| Crystal | Space group | Method | Result |
|---|---|---|---|
| trigonal VCrC | #156 | r²SCAN | mean atoms-in-molecules (AIM) basin volume for V 9.9 Å3; mean atoms-in-molecules (AIM) basin volume for Cr 11.1 Å3; mean atoms-in-molecules (AIM) basin volume for C 9.7 Å3 |
| tetragonal CaAgAu₂Ga | #119 | r²SCAN | mean atoms-in-molecules (AIM) basin volume for Ca 14.1 Å3; mean atoms-in-molecules (AIM) basin volume for Ag 19.6 Å3; mean atoms-in-molecules (AIM) basin volume for Au 27.0 Å3; mean atoms-in-molecules (AIM) basin volume for Ga 16.8 Å3 |
| rhombohedral La₆CoIrPt₂ | #146 | r²SCAN | mean atoms-in-molecules (AIM) basin volume for La 27.9 Å3; mean atoms-in-molecules (AIM) basin volume for Co 28.3 Å3; mean atoms-in-molecules (AIM) basin volume for Ir 35.3 Å3; mean atoms-in-molecules (AIM) basin volume for Pt 37.1 Å3 |
| Cs5TaS4Br2 | Amm2 | r2SCAN+rVV10 | mean atoms-in-molecules (AIM) basin volume for Cs 39.5 Å3; mean atoms-in-molecules (AIM) basin volume for Ta 15.0 Å3; mean atoms-in-molecules (AIM) basin volume for S 39.6 Å3; mean atoms-in-molecules (AIM) basin volume for Br 44.6 Å3 |
| Sr3Au8Al3 | C2/m | r²SCAN | mean atoms-in-molecules (AIM) basin volume for Sr 18.0 Å3; mean atoms-in-molecules (AIM) basin volume for Au 28.1 Å3; mean atoms-in-molecules (AIM) basin volume for Al 8.4 Å3 |
| triclinic C₃₈H₂₀F₁₂N₄O₄Pd₂ | #2 | r2SCAN+rVV10 | mean atoms-in-molecules (AIM) basin volume for N 12.1 Å3; mean atoms-in-molecules (AIM) basin volume for H 6.3 Å3; mean atoms-in-molecules (AIM) basin volume for Pd 18.0 Å3; mean atoms-in-molecules (AIM) basin volume for C 9.3 Å3; mean atoms-in-molecules (AIM) basin volume for O 14.3 Å3; mean atoms-in-molecules (AIM) basin volume for F 15.3 Å3 |
| orthorhombic Pb₃TiO₆ | #36 | r²SCAN | mean atoms-in-molecules (AIM) basin volume for Pb 19.2 Å3; mean atoms-in-molecules (AIM) basin volume for Ti 8.4 Å3; mean atoms-in-molecules (AIM) basin volume for O 14.8 Å3 |
| Tl2Cu2GeTe4 | Fmm2 | r2SCAN+rVV10 | mean atoms-in-molecules (AIM) basin volume for Tl 28.0 Å3; mean atoms-in-molecules (AIM) basin volume for Cu 15.0 Å3; mean atoms-in-molecules (AIM) basin volume for Ge 19.4 Å3; mean atoms-in-molecules (AIM) basin volume for Te 34.9 Å3 |
| C18H24Br4I2S8 | C2/m | r2SCAN+rVV10 | mean atoms-in-molecules (AIM) basin volume for C 9.2 Å3; mean atoms-in-molecules (AIM) basin volume for H 6.8 Å3; mean atoms-in-molecules (AIM) basin volume for S 23.3 Å3; mean atoms-in-molecules (AIM) basin volume for I 43.0 Å3; mean atoms-in-molecules (AIM) basin volume for Br 36.4 Å3 |
| triclinic C₁₀H₁₀CaO₈S₂ | #2 | r2SCAN+rVV10 | mean atoms-in-molecules (AIM) basin volume for Ca 11.9 Å3; mean atoms-in-molecules (AIM) basin volume for H 4.4 Å3; mean atoms-in-molecules (AIM) basin volume for C 11.3 Å3; mean atoms-in-molecules (AIM) basin volume for O 18.1 Å3; mean atoms-in-molecules (AIM) basin volume for S 5.2 Å3 |
| YMn2CP | Cmcm | r²SCAN | mean atoms-in-molecules (AIM) basin volume for Y 13.7 Å3; mean atoms-in-molecules (AIM) basin volume for Mn 11.3 Å3; mean atoms-in-molecules (AIM) basin volume for C 14.3 Å3; mean atoms-in-molecules (AIM) basin volume for P 19.4 Å3 |
| trigonal Sc₂HfZn₃ | #164 | r²SCAN | mean atoms-in-molecules (AIM) basin volume for Sc 12.0 Å3; mean atoms-in-molecules (AIM) basin volume for Hf 18.1 Å3; mean atoms-in-molecules (AIM) basin volume for Zn 22.3 Å3 |
| rock salt ScP | #225 | r²SCAN | mean atoms-in-molecules (AIM) basin volume for Sc 10.5 Å3; mean atoms-in-molecules (AIM) basin volume for P 27.1 Å3 |
| triclinic AgV₆O₁₅ | #2 | r2SCAN+U | mean atoms-in-molecules (AIM) basin volume for Ag 18.3 Å3; mean atoms-in-molecules (AIM) basin volume for V 6.7 Å3; mean atoms-in-molecules (AIM) basin volume for O 13.4 Å3 |
| monoclinic Hf₄MnCuP₂ | #6 | r²SCAN | mean atoms-in-molecules (AIM) basin volume for Hf 14.8 Å3; mean atoms-in-molecules (AIM) basin volume for Mn 17.4 Å3; mean atoms-in-molecules (AIM) basin volume for Cu 17.1 Å3; mean atoms-in-molecules (AIM) basin volume for P 19.8 Å3 |
| monoclinic AgSnP₂Se₆ | #5 | r2SCAN+rVV10 | mean atoms-in-molecules (AIM) basin volume for Ag 19.4 Å3; mean atoms-in-molecules (AIM) basin volume for Sn 20.6 Å3; mean atoms-in-molecules (AIM) basin volume for P 14.7 Å3; mean atoms-in-molecules (AIM) basin volume for Se 30.5 Å3 |
| cubic Ba₂PtAu | #225 | r²SCAN | mean atoms-in-molecules (AIM) basin volume for Ba 25.7 Å3; mean atoms-in-molecules (AIM) basin volume for Pt 34.6 Å3; mean atoms-in-molecules (AIM) basin volume for Au 32.4 Å3 |
| IrAu2Zn3 | Cmmm | r²SCAN | mean atoms-in-molecules (AIM) basin volume for Ir 18.6 Å3; mean atoms-in-molecules (AIM) basin volume for Au 19.2 Å3; mean atoms-in-molecules (AIM) basin volume for Zn 10.9 Å3 |
| CsNa4Cu3F12 | Im-3 | r²SCAN | mean atoms-in-molecules (AIM) basin volume for Cs 29.7 Å3; mean atoms-in-molecules (AIM) basin volume for Na 7.9 Å3; mean atoms-in-molecules (AIM) basin volume for Cu 10.8 Å3; mean atoms-in-molecules (AIM) basin volume for F 14.8 Å3 |
| tetragonal UPTe | #139 | r²SCAN | mean atoms-in-molecules (AIM) basin volume for U 20.1 Å3; mean atoms-in-molecules (AIM) basin volume for P 20.5 Å3; mean atoms-in-molecules (AIM) basin volume for Te 32.6 Å3 |
| cubic Bi₄Mn₆O₁₉ | #197 | r2SCAN+U | mean atoms-in-molecules (AIM) basin volume for Bi 16.5 Å3; mean atoms-in-molecules (AIM) basin volume for Mn 6.4 Å3; mean atoms-in-molecules (AIM) basin volume for O 11.6 Å3 |
| C2H6AuO2PS2 | P-1 | r2SCAN+rVV10 | mean atoms-in-molecules (AIM) basin volume for Au 27.2 Å3; mean atoms-in-molecules (AIM) basin volume for H 6.3 Å3; mean atoms-in-molecules (AIM) basin volume for C 9.2 Å3; mean atoms-in-molecules (AIM) basin volume for P 6.4 Å3; mean atoms-in-molecules (AIM) basin volume for O 14.3 Å3; mean atoms-in-molecules (AIM) basin volume for S 29.1 Å3 |
| triclinic MgSO₄·5H₂O | #2 | r2SCAN+rVV10 | mean atoms-in-molecules (AIM) basin volume for Mg 4.6 Å3; mean atoms-in-molecules (AIM) basin volume for H 1.8 Å3; mean atoms-in-molecules (AIM) basin volume for S 3.4 Å3; mean atoms-in-molecules (AIM) basin volume for O 16.5 Å3 |
| tetragonal Hf₂FeB₂ | #127 | r²SCAN | mean atoms-in-molecules (AIM) basin volume for Hf 12.0 Å3; mean atoms-in-molecules (AIM) basin volume for Fe 13.8 Å3; mean atoms-in-molecules (AIM) basin volume for B 11.6 Å3 |